Computed values

r²SCAN gives Au2CaGe2 (space group I4/mmm) (structure optimized with r2SCAN) a specific Sharvin conductance, (001) plane of 0.637 ×10¹⁵ S/m², a specific Sharvin conductance, (100) plane of 0.471 ×10¹⁵ S/m², a specific Sharvin conductance, (110) plane of 0.457 ×10¹⁵ S/m², a specific Sharvin conductance, (101) plane of 0.496 ×10¹⁵ S/m² and a specific Sharvin conductance, (111) plane of 0.476 ×10¹⁵ S/m².
r²SCAN predicts that Ti5Si3 (space group P6_3/mcm) (remark: not checked against measurements) has a specific Sharvin conductance, (0001) plane of 0.397 ×10¹⁵ S/m², a specific Sharvin conductance, (10-10) plane of 0.281 ×10¹⁵ S/m², a specific Sharvin conductance, (11-20) plane of 0.279 ×10¹⁵ S/m², a specific Sharvin conductance, (10-11) plane of 0.375 ×10¹⁵ S/m² and a ballistic conductance per area, mean over all planes of 0.339 ×10¹⁵ S/m².
r²SCAN predicts that SnCuZr (space group Pnma) (r2SCAN-relaxed structure, b < a < c) has a specific Sharvin conductance, (001) plane of 0.271 ×10¹⁵ S/m², a specific Sharvin conductance, (100) plane of 0.428 ×10¹⁵ S/m², a specific Sharvin conductance, (010) plane of 0.296 ×10¹⁵ S/m², a specific Sharvin conductance, (110) plane of 0.348 ×10¹⁵ S/m², a specific Sharvin conductance, (101) plane of 0.399 ×10¹⁵ S/m² and a specific Sharvin conductance, (011) plane of 0.293 ×10¹⁵ S/m².
HSE06 gives La10Si8O3 (space group P6/mmm) (structure optimized with r2SCAN) a specific Sharvin conductance, (0001) plane of 0.198 ×10¹⁵ S/m², a specific Sharvin conductance, (10-10) plane of 0.180 ×10¹⁵ S/m², a specific Sharvin conductance, (11-20) plane of 0.180 ×10¹⁵ S/m² and a specific Sharvin conductance, (10-11) plane of 0.207 ×10¹⁵ S/m².
LAK predicts that Ni3Hf2Si4 (space group Cmce) (r²SCAN meta-GGA geometry, axes labelled b, c, a from longest to shortest) has a specific Sharvin conductance, (111) plane of 0.415 ×10¹⁵ S/m².
r²SCAN gives B19 IrW (space group Pmma) (r2SCAN-relaxed structure, b < a < c) a specific Sharvin conductance, (001) plane of 0.793 ×10¹⁵ S/m², a specific Sharvin conductance, (100) plane of 1.01 ×10¹⁵ S/m², a specific Sharvin conductance, (010) plane of 1.00 ×10¹⁵ S/m², a specific Sharvin conductance, (110) plane of 1.06 ×10¹⁵ S/m², a specific Sharvin conductance, (101) plane of 0.957 ×10¹⁵ S/m² and a specific Sharvin conductance, (011) plane of 0.992 ×10¹⁵ S/m².
HSE06 predicts that In4K (space group I4/mmm) (structure optimized with r2SCAN) has a specific Sharvin conductance, (001) plane of 0.163 ×10¹⁵ S/m², a specific Sharvin conductance, (100) plane of 0.393 ×10¹⁵ S/m², a specific Sharvin conductance, (110) plane of 0.376 ×10¹⁵ S/m², a specific Sharvin conductance, (101) plane of 0.372 ×10¹⁵ S/m² and a specific Sharvin conductance, (111) plane of 0.365 ×10¹⁵ S/m².
r²SCAN gives Sc3As2 (space group Pnma) (r2SCAN-relaxed structure, b < a < c) a specific Sharvin conductance, (001) plane of 0.155 ×10¹⁵ S/m², a specific Sharvin conductance, (100) plane of 0.131 ×10¹⁵ S/m², a specific Sharvin conductance, (010) plane of 0.345 ×10¹⁵ S/m², a specific Sharvin conductance, (110) plane of 0.310 ×10¹⁵ S/m², a specific Sharvin conductance, (101) plane of 0.143 ×10¹⁵ S/m² and a specific Sharvin conductance, (011) plane of 0.336 ×10¹⁵ S/m².